Calculated properties

ωB97M-V/C-PCM//B3LYP-D4 predicts that the neutral hydrolysis of the Si-N bond in the silicon oxynitride cluster model Si(OSiH3)(NH2)2-NHSiH3 in water (associative pathway in pure water, 3 extra explicit H2O) (remark: this method missed its lab check; in ωB97M-V/SMD it lies below a neighboring minimum, so is no barrier from that side) has a TS2 free energy referenced to the free reactants (H-transfer step, T = 25 °C) of 46.2 kJ mol⁻¹ and a ΔG(separated reactants → H-transfer TS3) at 25 °C of 44.2 kJ mol⁻¹.
ωB97M-V/SMD//B3LYP-D4 predicts that MoO3 etching by aqueous HF2⁻ plus NH4⁺ (cluster MoO2(OH)-OMoO2OH, Mo-O bond broken) (3 additional explicit water molecules, 1 M preassociated etchant, incoming ligand binds to the metal first) (remark: this method missed its lab check; in ωB97M-V/SMD it lies below a neighboring minimum, so is no barrier from that side; includes the metal's uptake of water; the metal may hold too few waters; forms with a further bridge, which can be much lower, were left out) has a Gibbs free energy of TS2 (Mo–O bond cleavage with 2 H transfers) relative to the separated reactants at 25 °C of 12.6 kJ mol⁻¹.
r²SCAN-D4/SMD//B3LYP-D4 gives the aqueous cleavage of the Si-Si bond of Si(SiH3)(CH3)(OH)-SiH3 (a cluster model of silicon with carbon) by water (extra explicit H2O: 3, medium: pure water, mechanism: direct with no adduct) (remark: this method missed its lab check; in ωB97M-V/SMD it lies below a neighboring minimum, so is no barrier from that side) a relative Gibbs energy of TS2 (2 H transfers, 25 °C, separated reactants = 0) of 62.6 kJ mol⁻¹.
r²SCAN-D4/SMD//B3LYP-D4 gives Ge-Ge bond breaking by HF in aqueous germanium etching (cluster model GeH2(OH)-GeH3) (explicit solvation by 3 further H2O, 1 mol dm⁻³ etchant, by an associative mechanism) (remark: this method missed its lab check; no saddle was found, so a constrained structure stands in for it; in ωB97M-V/SMD it lies below a neighboring minimum, so is no barrier from that side) a Gibbs free energy ΔG at 25 °C of the second transition state, in which the Ge–Ge bond breaks, referenced to infinitely separated reactants of 134.3 kJ mol⁻¹.